First-principles data

Compound & Space group & System & Functional & Remark & Nearest-neighbor Y–As distance (4 As atoms) [angstrom] & Stretching force constant between yttrium and each of its 4 nearest arsenic atoms [eV/Å²] \\
\hline
zinc-blende GaAs & F-43m, No. 216 & yttrium on the gallium site, electrically neutral & HSE06 & from a small supercell, whose images affect the defect strongly & 2.70 & 7.5 \\